Computed values

Crystal; System; Method; Remark; Result
gas-phase dissociative ionization e⁻ + Ta(NtBu)F3 → Ta(NtBu)F2⁺ + F + 2 e⁻; -; r2SCAN-D4//ωB97X-D3(BJ); not checked against measurements; thermochemical threshold E_th(0 K) 14.32 eV
the gas-phase dissociation Hf(tBu)Cl3⁻ → HfCl3⁻ + tBu; -; ωB97M-V//ωB97X-D3(BJ); not checked against measurements; dissociation energy (T = 0 K) 2.42 eV
calcium-doped HfO2 in the polar Pca2_1 phase, Ca on 6.25% of cation sites with compensating V_O on 3.12% of O sites; unstressed, one Hf30Ca2O62 SQS, uniform polarization inversion, SA-type oxygen displacement across the cation planes, Pbcm structure on the path; HSE06 on r2SCAN+rVV10 geometries; -; calculated VBM–CBM gap (at the transition state) 4.94 eV
reaction W(CO)4(PH3)(g) + e⁻ → W(CO)3(PH3)(g) + CO⁺(g) + 2e⁻; -; B2GP-PLYP-D3(BJ)//ωB97X-D3(BJ); not checked against measurements; thermochemical threshold E_th(0 K) 16.07 eV